Calculated properties

With r2SCAN+rVV10, we obtain for the reaction O-Zr(C5H5)(NMe2)2* + H2O → O-Zr(C5H5)(NMe2)(OH)* + HNMe2 (co-reactant's ligand exchange; following O-H* + ZrCp(NMe2)3 → O-Zr(C5H5)(NMe2)2* + HNMe2; the grafted Zr is bonded to two O and one OH of the surface) on hydroxylated monoclinic HfO2 (001) with a bridging OH density of 7.6 nm⁻² (1.06 nm² cell) a TS bond length of the new H-N bond of 1.94 angstrom, a TS bond length of the new Zr-O bond of 2.36 angstrom, a TS bond length of the scissile O-H bond of 0.98 angstrom, a TS bond length of the scissile Hf-N bond of 2.37 angstrom and a TS bond length of the scissile Zr-N bond of 2.77 angstrom.

With r2SCAN+rVV10, we obtain for the reaction O-H* + SiMe3(NHSiMe3) → O-SiMe3* + SiMe3(NH2) (first ligand exchange) on non-crystalline InGaZnO4 bearing 6.9 surface OH groups per nm² (1.16 nm² cell) (remark: one patch of a glass that a learned potential made) a TS bond length of the new H-N bond of 1.03 angstrom, a TS bond length of the new Si-O bond of 2.24 angstrom, a TS bond length of the scissile O-H bond of 1.91 angstrom and a TS bond length of the scissile Si-N bond of 1.90 angstrom.

With r2SCAN+rVV10, we obtain for the reaction O-H* + O-Co(iPr-amd)* → (O)2Co* + HiPr-amd (later ligand exchange; following O-H* + Co(iPr-amd)2 → O-Co(iPr-amd)* + HiPr-amd; the grafted Co is bonded to one O of the surface; iPr-amd = N,N'-diisopropylacetamidinato) on non-crystalline SiO2 with 4.1 surface OH per nm² (1.45 nm² cell) (remark: one patch of a glass that a learned potential made; the reference surface isn't in its lowest form) a transition-state interatomic distance of the H–N bond made in the reaction of 1.52 angstrom, a transition-state interatomic distance of the Co–O bond made in the reaction of 2.14 angstrom, a d(O–H) at the TS (bond cleaved) of 1.06 angstrom, a TS bond length of the shorter of the two Co–N bonds that are cleaved of 1.92 angstrom, a R(Co-N) in the transition-state geometry, longer of the two bonds broken of 2.25 angstrom and a minimum possible magnitude of the imaginary frequency at the saddle point of 151 cm^-1.